| Formula | Symmetry | Case | Functional | Minimum Pd–Pd nearest-neighbor distance [angstrom] | Shortest Pd–Cu distance [angstrom] | Shortest Pd–Al distance [angstrom] | Minimum Cu–Cu nearest-neighbor distance [angstrom] | Shortest Cu–Al distance [angstrom] | Minimum Al–Al nearest-neighbor distance [angstrom] |
|---|---|---|---|---|---|---|---|---|---|
| copper dialuminide (CuAl2) | I4/mcm, #140 | randomly distributed substitutional Pd on Cu sites, defect-to-lattice-site ratio 2.9:100, corresponding to 9% of the copper positions | GGA-PBEsol | 2.62 | 2.45 | 2.56 | 2.34 | 2.52 | 2.69 |